Computed values

- SnSiC2 (R3m, #160), under biaxial strain of +0.8% in the (0001) plane: PET-OMAD-S (machine-learned potential) (remark: without LO-TO splitting) top optical phonon 784 cm-1
- In2PAs (I-42d, #122): GFN1-xTB (tight binding) elastic constant C44 26.26 GPa, Poisson's ratio (Hill average) 0.352, Vickers hardness (empirical estimate) 2.950 GPa, longitudinal speed of sound in a polycrystal 4.092 km/s, transverse speed of sound in a polycrystal 1.955 km/s, elastic Debye temperature 217.5 K
- Al2TeS (Fmmm, #69): PET-OMAD-S (machine-learned potential) volume 23.6 Å³/atom
- Hf5CoBi3 (P63/mcm, #193): GGA-PBE volume 21.8 Å³/atom
- TiRuPtAl (P4mm, #99): TPSS density of states within about 0.2 eV of the Fermi level 0.510 states/eV per atom, mean Fermi velocity 3.371 10⁵ m/s
- B11 TiAg: r2SCAN meta-GGA (remark: doubtful) density of states within about 0.2 eV of the Fermi level 0.398 states/eV per atom, mean Fermi velocity 4.315 10⁵ m/s
- Ga3Al (P4/mmm, #123): PBE+SOC (remark: doubtful) mean Fermi velocity 11.46 10⁵ m/s
- caesium magnesium fluoride (Pm-3m, #221): PBE+D3(BJ) volume 14.9 Å³/atom
- rock salt silver(I) bromide, +1% equibiaxial strain in (111), other strain components zero: GW (G0W0 from LDA) calculated smallest direct gap 3.820 eV; vs lab value: unstrained AgBr (phase not stated): smallest direct gap = 4.44 eV (4.2 K, exciton peak plus binding energy, optical absorption)
- Ru2HgSi (P4/mmm, #123), uniaxial strain ∥ [110]: +1.2%: PET-MAD-S 1.6 (machine-learned potential) volume 14.6 Å³/atom
- Sn2SSe3 (P-6m2, #187): PBE+D3(BJ) (remark: without LO-TO splitting) top optical phonon 263 cm-1
- LiCaAgAl (F-43m, #216): PET-OMAD-S (machine-learned potential) volume 19.3 Å³/atom
- CsMnCl3 (R-3m): DFT-LDA (remark: not the ground state) largest spin moment on one atom 4.740 μB
- Co2FeZn (P4/mmm, #123): GGA-PBEsol density of states within about 0.2 eV of the Fermi level 0.653 states/eV per atom, mean Fermi velocity 2.674 10⁵ m/s, spin polarisation near the Fermi level -30.81 %, largest spin moment on one atom 2.611 μB
- Na8Tl6Co2O9 (P-3, #147): r2SCAN meta-GGA largest spin moment on one atom 2.560 μB
- Hf2ZrGe2O10 (R3m, #160): PET-OMat-S (machine-learned potential) (remark: without LO-TO splitting) top optical phonon 578 cm-1